Computed values

Q: What does r²SCAN+D3(BJ) give for Ca<sub>6</sub>SO<sub>2</sub>F<sub>6</sub> (space group P-31m)?
A: The bulk modulus is 89 GPa.

Task: estimate the r²SCAN+D3(BJ) result for HfTiVTe<sub>6</sub> (space group P3m1).
Answer: mean atomic volume 27.6 Å³/atom

Task: estimate the DFT (PBEsol) result for MnFe<sub>2</sub>Pt<sub>2</sub>Ni<sub>5</sub> (space group P4mm) (under uniaxial strain of -2.4% in the [001] direction).
Answer: density of states within about 0.2 eV of the Fermi energy 1.303 states/eV per atom, spin polarization near E<sub>F</sub> -38.76 %, largest local magnetic moment (spin contribution) 3.282 μ_B, total energy per atom referenced to zero strain 2.391 meV atom⁻¹ and uniaxial stress σ (positive in tension) -2.246 GPa

Q: What does r2SCAN meta-GGA give for Pt<sub>2</sub>Ni (space group Immm) (FM)?
A: The net magnetic moment μ is 0.57 μB per atom.

Q: What does r2SCAN meta-GGA give for Ca<sub>4</sub>Zr<sub>3</sub>O<sub>10</sub> (space group I4/mmm)?
A: The E<sub>f</sub> is -3.42 eV per atom.

Q: What does r2SCAN meta-GGA give for RuAg<sub>3</sub>Cu<sub>4</sub> (space group P2/m)?
A: The density of states within about 0.2 eV of the Fermi energy is 0.396 states/eV per atom.

Q: What does r2SCAN meta-GGA give for W<sub>6</sub>PtAl (space group Pm-3)?
A: The G<sub>VRH</sub> is 150.3 GPa, the Hill-averaged Young's modulus is 385.9 GPa, the c<sub>11</sub> is 597.4 GPa, the c<sub>12</sub> is 147.3 GPa, the c<sub>44</sub> is 114.1 GPa and the VRH Poisson's ratio is 0.284.

Q: What does LAK give for Li<sub>3</sub>AsO<sub>4</sub> (space group P-43n)?
A: The absorption edge at α = 10 μm⁻¹ is 6.005 eV, the reflectance at 589 nm is 6.712 %, the n(589 nm) is 1.699, the extinction coefficient κ (λ = 589 nm) is 0.000, the n(193 nm) is 2.056 and the extinction coefficient κ (λ = 193 nm) is 0.264.

Q: What does HSE06 hybrid DFT give for Ag2Zn3Tl3 (space group R32)?
A: The density of states within about 0.2 eV of the Fermi energy is 0.226 states/eV per atom.

Task: estimate the r2SCAN meta-GGA result for Ti<sub>2</sub>TaMoC<sub>3</sub> (space group P-1) (P-1-ordered, unlike-pair fraction 60%).
Answer: density of states within about 0.4 eV of the Fermi energy 0.399 states/eV per atom and total energy minus that of the P-1 configuration in which 80% of pairs are unlike -5.565 meV atom⁻¹

Q: What does DFT (PBEsol) give for Ca<sub>3</sub>La<sub>3</sub>As<sub>2</sub>PS<sub>3</sub> (space group Cm) (remark: doubtful)?
A: The effective mass of electrons is 0.30 m_e.

Task: estimate the SevenNet-0 (machine-learned potential) result for MoSiC<sub>2</sub> (space group P-4m2) (under 5 GPa pressure) (remark: without LO-TO splitting).
Answer: highest Γ-point phonon frequency 710 cm-1